Within rVV10, C2H9N11O8 in C2/c (at p = 1.5 GPa) is found to have a softest optical mode frequency at q = 0 (negative if unstable) of 32.39 1/cm.

Lu2O2Cl5 in Cmmm was studied in MACE-MPA-0 (machine-learned potential), where its softest optical mode frequency at q = 0 (negative if unstable) equals -42.40 1/cm.

CuInSb in I4mm was studied in DFT-PBEsol, where its softest optical mode frequency at q = 0 (negative if unstable) equals 23.49 1/cm.

Within EAM (force field), Fe5Ni6Al in Immm is found to have a softest optical mode frequency at q = 0 (negative if unstable) of 94.85 1/cm.

Within DFT (LDA), Ti5FeZn4 in P4/mmm is found to have a softest optical mode frequency at q = 0 (negative if unstable) of 55.86 1/cm.

Within SevenNet-l3i5 (machine-learned potential), Ga3B3As4P2 in P3m1 is found to have a softest optical mode frequency at q = 0 (negative if unstable) of 41.76 1/cm.

FeCo2PtN in P4/mmm was studied in SevenNet-0 (machine-learned potential), where its softest optical mode frequency at q = 0 (negative if unstable) equals 90.54 1/cm.

Within DFT-PBEsol, La3NiN3 in P4/mmm is found to have a softest optical mode frequency at q = 0 (negative if unstable) of 77.48 1/cm.

Within DFT-r2SCAN, EuNi2Ga in P6_3/mmc is found to have a softest optical mode frequency at q = 0 (negative if unstable) of 44.28 1/cm.

Cs3Cl2Br in P-3m1 was studied in DFT-PBEsol, where its softest optical mode frequency at q = 0 (negative if unstable) equals 40.10 1/cm, its relative permittivity ε_r (electronic contribution, averaged over directions) equals 2.558, its long-wavelength refractive index n_∞ averaged over polarisation directions equals 1.599 and its optical birefringence (extraordinary minus ordinary) equals 0.000.

MnNiF6 in R-3 was studied in MACE-MPA-0 (machine-learned potential), where its softest optical mode frequency at q = 0 (negative if unstable) equals 117.2 1/cm.

Within MACE-MPA-0 (machine-learned potential), V3FeN in Cmcm is found to have a softest optical mode frequency at q = 0 (negative if unstable) of 86.97 1/cm.